Computed values

Within DFT-PBE, an ultrathin sheet of W3SeS5 (remark: doubtful: it includes the strain energy of another functional's geometry) is found to have a mixing energy relative to isostructural WSe2 and WS2 sheets of -0.023 meV/atom.